According to r²SCAN on r²SCAN+rVV10 geometries, a surface O atom (bonded to Hf, and to Hf of the adsorbate; accepting an H bond from O; level with the adsorbate-free surface's top heavy atom) beside the adsorbed product of the step O-H* + HfCp2Cl2 → O-Hf(C5H5)2Cl* + HCl on hydroxylated m-HfO2(-111) slab with 2.3 singly coordinated and 2.3 bridge-bonded OH groups per nm² of surface (at a coverage of 0.76/nm²) (remark: the product may have lower forms) has an initial-state Bader charge of O (no core hole) of -1.24 e and a final-state Bader charge of O, including the core-hole charge of -0.76 e.
At the r2SCAN meta-GGA level, an In atom (bonded to 5 O and 1 H; to 5 O without the defect; 2.24 Å from the defect) at an O vacancy holding one H (charge -1; as H on metal; the missing O was bonded to 2 Ga and 1 Zn; nearest metals In at 2.0 Å, In at 2.1 Å, In at 2.4 Å, Ga at 2.8 Å and Ga at 3.5 Å) in non-crystalline InGaZnO4 (remark: such values missed their lab check, which had only other elements; a learned potential made the glass; it may ionize in a larger cell; metals trap two of the electrons, and in HSE06 such forms are almost never as stable as charge +1) shows a ¹¹⁵In quadrupole coupling C_Q (eQV_zz/h) of -169 MHz and an asymmetry parameter η of the electric field gradient tensor of 0.51.
At the HSE06 hybrid DFT level, the tetragonal (P42/nmc) phase of HfO2 with cation-site Y on 6.25% of cation sites and anion-site F on 3.12% of anion sites (fully relaxed Hf30Y2O62F2 supercell, one special quasi-random structure) (remark: not checked against measurements; the tetragonal cell is distorted, and is tetragonal only on average; the cell is held, and may deform if free) shows an average high-frequency dielectric constant ε_∞ of 4.33.
According to ωB97M-V//ωB97X-D3(BJ), the gas-phase dissociation CH3CF=CH2⁺ → CH3CFCH⁺ + H (parent molecule: 2-fluoropropene) (remark: not checked against measurements) has a 0 K dissociation energy of 4.40 eV.
According to optB88-vdW//r²SCAN+rVV10, the reaction [C2H3O2]* + MoOCl4 → Cl* + [C2H3O2]MoOCl3* at a full inhibitor layer of acetic acid (bound by AcOH → C2H3O2* + ½ H2; 5.6 per nm²) on pristine (100) surface of TiN (1.78 nm² supercell) (remark: not checked against measurements; an unconfirmed saddle; the adsorbed precursor is ionized, so this holds only at about one per cell) has an activation barrier relative to the adsorbed state of 2.20 eV.
According to HSE06 on r²SCAN geometries, a Zn atom (bonded to 4 O; 2.95 Å from the defect) at interstitial H (charge -1; as a hydroxyl; nearest metals Zn at 2.6 Å, In at 2.7 Å, In at 2.8 Å, Zn at 2.9 Å and Zn at 2.9 Å) in a-InZnO (In:Zn = 1:3) (remark: such values missed their lab check; a learned potential made the glass; it may ionize in a larger cell; metals trap two of the electrons, and in HSE06 such forms are almost never as stable as charge +1) has a ⁶⁷Zn NQCC (C_Q) of -29.7 MHz.
According to LAK on r²SCAN geometries, an O atom (bonded to 1 In and 2 Ga; 2.99 Å from the defect) at an O vacancy (charge 0; the missing O was bonded to 3 In and 1 Ga; nearest metals In at 1.3 Å, Ga at 2.0 Å, In at 2.4 Å, In at 2.5 Å and Zn at 3.1 Å) in amorphous In-Ga-Zn oxide (In:Ga:Zn = 1:2:1) (remark: such values missed their lab check; a learned potential made the glass) has a ¹⁷O C_Q of 5.32 MHz.
At the RPBE level, asymmetric Σ3 (55-1)/(117) tilt boundary about [1-10] in face-centred cubic copper (remark: the same calculation in r2SCAN missed its lab check) shows a grain boundary energy of 0.450 J/m^2.
At the rev-vdW-DF2 level, the dissociation step *CH3C(CH2)(CH3)N → *CH3C(CH3)N + *CH2 on the (321) facet of Mo (remark: this method missed its lab check) shows a forward activation barrier from the adsorbed reactant of 0.84 eV.
According to HSE06-D3(BJ)//r²SCAN+rVV10 with a ωB97M-V cluster correction, the etch step (*Si)2(*SiCl)SnCl + HCl(g) → (*Si)2SnCl2 + *SiHCl (HCl breaking the Sn-Si dimer bond; Sn in place of the reacting Si atom) on (2×1)-reconstructed Si(100) surface with each dimer atom capped by a single Cl (1.18 nm² surface cell) (remark: not checked against measurements) has an E_ads of the reactant (negative if bound) of -0.18 eV and a product energy minus the sum of the isolated reactant energies of 0.15 eV.
At the CCSD(T)//PBE0-D3(BJ) level, the gas-phase reaction Rh(CH2CHCH2)(CO)2 → Rh(CO)2 + CH2CHCH2 (remark: not checked against measurements; the program warned about an electronic state) shows a molar reaction enthalpy at 298 K of 340.1 kJ mol⁻¹.
At the rev-vdW-DF2 level, CH4 adsorbed on Si-terminated MnP-type RhSi(011) (axes b < a < c) shows a d(C–H) in the adsorbate of 1.10 angstrom.
At the CCSD(T)//ωB97X-D3(BJ) level, dissociative electron attachment to gas-phase SiFCl2Br yielding SiFClBr⁻ + Cl (remark: not checked against measurements) shows a thermochemical reaction threshold ΔE(0 K) of 1.87 eV.
According to RPBE, a single Ge adatom on Co(0001) (remark: not checked against measurements) has an adsorption energy relative to the free atom (negative = bound) of -3.759 eV.
According to LC-ωPBE-D3(BJ)/SMD//B3LYP-D4, the cleavage of the Si–N bond of the silicon nitride cluster model Si(NHSiH3)2(OH)-NHSiH3 by H3PO4 in aqueous solution (plus 3 explicit H2O, etchant conc. 1 M, proceeding associatively on a path other than the lowest found) (remark: this method missed its lab check; ωB97M-V's Si-N barriers are far below those from measured etch rates) has a Gibbs free energy barrier at 25 °C (largest rise from the reactants or any preceding minimum) of 49.8 kJ mol⁻¹.
According to DFT-LDA, rocksalt MgO ((111)-oriented film under +2% biaxial strain, space group R-3m, pseudocubic axes with a ≤ b ≤ c, single domain, 0 K, constant strain) (remark: not checked against measurements; r2SCAN+rVV10 misses the rise in permittivity seen in real (Be,Mg)O films) has an out-of-plane differential permittivity averaged over fields from −1 to +1 MV/cm of 10.4, a change in out-of-plane polarization from 0 to 1 MV/cm of 0.83 μC/cm² and an energy-storage density W at 1 MV/cm normal to the film of 0.42 J/cm³.
At the DFT-LDA level, perovskite BaTiO3 ((001) film clamped to the lattice of SrMoO3, space group Cm, pseudocubic axes a ≤ b) (remark: the same calculation in r2SCAN+rVV10 missed its lab check; the cell is polar, so this may be a frozen ferroelectric's response; r2SCAN+rVV10 missed a lab check of how strain shifts anatase's soft mode) shows a soft-mode wavenumber along a of 72 1/cm, a soft-mode frequency along the b axis of 72 1/cm, a soft-mode wavenumber along c of 83 1/cm, a fraction of the a-axis ionic permittivity due to the soft mode of 0.58, a proportion of the ionic dielectric response along b arising from the soft phonon of 0.58 and a fractional soft-mode contribution to ε_ion along c of 0.12.
At the ωB97M-V/SMD//B3LYP-D4 level, the first intermediate in the aqueous cleavage of the Si-O bond of Si(OPO(OH)2)(OSiH3)2-OSiH3 (a cluster model of SiO2) by acid hydrolysis with H3O⁺ (3 further explicit waters, etchant at 1 mol/L, associative path; at this point: adduct) shows a WBI(Si–O_leaving) of 0.69, an IAO-derived charge of the silicon center of 1.88 e and an IAO charge on the leaving O of -1.00 e.
According to r²SCAN+rVV10, the etch step *AlF2 + HCl(g) → *AlF2-Cl + H (on 1 O) (HCl splitting its H-Cl bond) on a-Al2O3 with 7.2 F atoms/nm² (Al centre initially coordinated by F at 1.65 and 1.72 Å and by O at 1.79 and 1.82 Å, 1.11 nm² supercell) (remark: one patch of a glass that a learned potential made; one site of one small amorphous model; the surface is metastable, as it has a lower form) has a d(Al–Cl) of the new bond in the product of 2.21 angstrom.
At the PBE0-D3(BJ)//ωB97X-D3(BJ) level, Ru(C4H6)(CO) → Ru(C4H6) + CO (gas phase) (ligand: butadiene) (remark: not checked against measurements) shows a dissociation energy at 0 K of 2.44 eV.
At the scalar-relativistic MP2 level, an isolated neutral Si–Mo atom pair (unrestricted formalism, lowest electronic state obtained) (remark: less sure, as one determinant describes the pair poorly; unlike r2SCAN's) shows a net number of unpaired electrons at 1.3 Å of 0.00.
According to r²SCAN+rVV10, Pca2₁ Hf0.5Zr0.5O2 with Y on 6.25% and Ta on 6.25% of the cation sites (fully relaxed Hf14Zr14Y2Ta2O64 supercell, one special quasi-random structure) has an average Bader charge of Y of 2.25 e, an average Bader charge of Hf of 2.73 e, an average Bader charge of Zr of 2.69 e, an average Bader charge of Ta of 3.04 e and an average Bader charge of O of -1.35 e.
At the r²SCAN-D4/SMD//B3LYP-D4 level, Si–N bond cleavage by aqueous OH⁻ in the silicon nitride cluster model Si(NH2)2(OH)-NHSiH3 (1 further explicit water, etchant at 1 mol/L, associative path) (remark: this method missed its lab check; the change with temperature is unreliable; with so few waters the separated reactants lie too high, so the etchant seems too reactive; ωB97M-V's Si-N barriers are far below those from measured etch rates) shows a log₁₀(k_TST/s⁻¹) per bond (80 °C, [etchant] = 1 M) of 4.9.
At the r²SCAN+rVV10 level, ZrF4 adsorbed on α-cristobalite SiO2(101) with 4.9 single silanols per nm² (coverage 0.61 per nm², intact) shows a d_min(Zr_ads-O_surf) of 2.40 angstrom, a d_min(H···F) for O-H···F hydrogen bonds donated by the surface of 1.68 angstrom and a largest-magnitude change in Zr-F bond length on adsorption (signed) of 0.082 angstrom.
At the optB88-vdW//rev-vdW-DF2 level, the dissociation step Mo(PF3)4(a) → Mo(PF3)3(a) + PF3(a) on the Si-terminated (10-11) slab of hexagonal MoSi2 (remark: the same calculation in rev-vdW-DF2 missed its lab check) shows a forward activation barrier from the adsorbed reactant of 0.56 eV.
At the r²SCAN+rVV10 level, wurtzite AlN with B on 8.33% of the cation sites and Y on 8.33% of the cation sites (stress-free, one quasi-random Al40B4Y4N48 cell) shows an effective coordination number (ECN) of N of 3.4 and a mean interatomic distance from N to its bonded neighbors of 1.843 angstrom.
At the RPBE//rev-vdW-DF2 level, Rh–hfac bond cleavage on Rh(111) (Rh(hfac)(CO)2* → Rh(CO)2* + hfac*) (hfac: hexafluoroacetylacetonate) shows a forward activation barrier from the adsorbed reactant of 0.88 eV and a transition-state energy relative to the gas-phase reactant of 0.47 eV.
According to RPBE//r²SCAN+rVV10, the reaction Ta(NtBu)(NMe2)3 → Ta(NtBu)(NMe2)2* + NMe2* (Ta(NtBu)(NMe2)3 = (tert-butylimido)tris(dimethylamido)tantalum) on bare tungsten(110) (1.13 nm² supercell) (remark: r2SCAN+rVV10 missed its lab check on barriers) has an activation barrier relative to the adsorbed state of 0.13 eV and an apparent barrier (transition state vs. separated reactants) of -0.19 eV.
At the r²SCAN+rVV10//rev-vdW-DF2 level, the reaction Ru(tmm)(CO)2* → Ru(tmm)(CO)* + CO* on Ru(0001) (tmm: trimethylenemethane) (remark: the same calculation in rev-vdW-DF2 missed its lab check; the barrier may be too low, as DFT didn't follow the whole path) shows a forward activation barrier from the adsorbed reactant of 0.44 eV.
At the HSE06 hybrid DFT level, near-interface V_O, monoclinic HfO2(001) on amorphous SiO2 (2.2 Å into the amorphous SiO2 from interface 1, total charge 0, reaction: among the atoms of Si-Si + HF, a step that breaks Hf-F, O-Si, Si-F, Si-O and Si-H and forms Si-H and Si-F) (remark: one path at one site in one model; not checked against measurements) shows a formation energy of the initial state from the neutral site and gas-phase HF of -3.38 eV and an energy change from the isolated neutral site and gaseous HF to the final state of -1.49 eV.
At the B3LYP-D4/C-PCM level, Si-O bond breaking by HF2⁻ in the water-solvated Si(CH3)3-OH cluster model of a low-permittivity organosilicate (microsolvated by 3 additional H2O, c(etchant) = 1 mol/L, direct path without an adduct) (remark: this method missed its lab check) shows an increase in Gibbs energy at 25 °C across the pair of points setting the barrier in ωB97M-V of 89.9 kJ mol⁻¹.
According to a collision-limit estimate on ωB97M(2)//PBE0-D3(BJ) with Lindemann falloff, the gas-phase reaction Hf(N(CH3)2)4 → Hf(N(CH3)2)3(CH3N) + CH3 (remark: not checked against measurements) has a decadic logarithm of the maximum rate coefficient in s⁻¹ at 300 °C in 100 Pa of N2 of -12.9.